HSE06 ΔSCF on r2SCAN+rVV10 geometries run on pristine (-111) facet of m-HfO2, surface Hf atom (bonded to 6 O, and to O of the adsorbate; 0.9 Å below the adsorbate-free surface's top heavy atom; one of 3 alike) beside reacted dicobalt hexacarbonyl tert-butylacetylene (rearranged), coverage 0.76 per nm² (remark: its lab check passed, but had no case like this; other products may be lower; less sure, as electrons probably drifted into a level that the hole pulls down; less sure for a transition metal in a compound) finished: core-level Hf 4f7/2 binding-energy shift (relative to the substrate's own line) = 0.16 eV